DFT results

Within transition-state theory on ωB97M-V//r2SCAN+rVV10, the reaction N-H* + AlEt3 → N-AlEt2* + C2H6 (AlEt3 = triethylaluminium) on amorphous Si<sub>3</sub>N<sub>4</sub> with surface densities of 4.3 NH<sub>2</sub> and 4.3 NH per nm² (1.16 nm² slab cell, gas phase at 10 Pa) (remark: r2SCAN+rVV10 missed its lab check on sticking probabilities; its edge-sharing tetrahedra may be unusually reactive; one patch of a glass that a learned potential made; the slab has a lower form) is found to have a lg(r<sub>net</sub> / s⁻¹) per site, competing pathways excluded, T = 150 °C of -0.6, a lg(r<sub>net</sub> / s⁻¹) per site, competing pathways excluded, T = 250 °C of 1.9, a lg(r<sub>net</sub> / s⁻¹) per site, competing pathways excluded, T = 350 °C of 2.5 and a lg(r<sub>net</sub> / s⁻¹) per site, competing pathways excluded, T = 450 °C of 1.8.